Relaxed structures from a DFT study of a free-standing (011) film of 8 cation layers cut from polar orthorhombic (Pca21) Hf0.5Zr0.5O2; polar axis c, Hf and Zr in alternate planes, with 1 NH3 taken up on each face per 37 Å² cell

They can include metastable forms, forms that only their symmetry keeps from distorting, and reference structures, such as a clean host or a free molecule. Many lattices were held, and may come from another functional. Learned potentials proposed many of the starting structures, and made any amorphous part.

A film (6 H, 8 Hf, 2 N, 32 O and 8 Zr atoms), relaxed in r2SCAN+rVV10:
56
Lattice="5.2481 0 0 0.0182 7.1418 0 0 0 31.3" pbc="T T F"
H 4.169 7.08 7.021
H 5.145 5.762 7.063
N 4.736 6.496 7.626
H 3.693 5.115 8.781
O 1.443 1.728 9.318
O 4.143 1.7 9.304
Hf 0.184 0.087 9.443
O 3.62 4.49 9.535
O 0.993 5.239 9.637
Zr 0.202 3.319 9.822
Hf 2.861 1.618 10.938
O 4.053 6.879 10.932
O 1.425 0.064 11.23
Zr 2.483 5.361 11.208
O 1.706 3.339 11.396
O 4.424 2.92 11.485
O 3.8 5.113 12.837
Zr 5.086 7.026 12.944
O 3.303 1.085 12.986
O 1.204 5.359 12.969
Hf 0.154 3.564 13.185
O 0.716 1.586 13.483
O 4.109 3.343 14.691
Hf 2.805 5.202 14.742
Zr 2.489 1.696 14.803
O 1.517 3.581 14.783
O 4.493 6.509 14.848
O 1.84 6.889 15.243
O 3.761 1.537 16.439
O 1.158 1.778 16.577
Hf 0.108 7.129 16.65
Zr 5.081 3.391 16.701
O 3.32 4.67 16.656
O 0.694 5.166 17.012
O 3.984 6.903 18.191
Hf 2.707 1.62 18.317
O 1.341 0.027 18.398
Zr 2.392 5.327 18.378
O 4.45 2.799 18.532
O 1.73 3.337 18.776
O 3.813 5.012 19.859
O 3.225 1.085 20.238
Zr 4.963 6.971 20.18
O 1.208 5.37 20.258
Hf 0.102 3.481 20.389
O 0.658 1.514 20.743
Hf 2.759 5.08 21.674
O 3.898 3.325 21.797
O 4.331 6.354 21.941
Zr 2.426 1.751 22.045
O 1.406 3.539 22.037
N 1.8 6.729 22.774
H 0.791 6.608 22.902
H 2.214 6.863 23.697
O 3.032 1.7 23.943
H 3.712 2.288 24.279
